Simulation summary

compound	space group	functional	remark	energy of formation [eV per atom]
CaGe2Al2	P4/nmm, tetragonal	r²SCAN	-	-0.27
NaTlSe2	P-6m2, hexagonal	LDA	-	-0.51
ZrSe2Cl2	P-1, triclinic	r2SCAN+D3(BJ)	-	-1.58
TaV2Si6	C222	PBEsol	-	-0.57
LaRh2GaGe	I4mm, tetragonal	PBEsol	-	-0.89
MgLaPdSi2	I-4m2	PBEsol	-	-0.80
ScSb3Se4Te2	Pm, monoclinic	vdW-DF3-opt1	-	-0.51
Lu2AuZn	Pm, monoclinic	r2SCAN+SOC	doubtful: it includes the strain energy of another functional's geometry	-0.67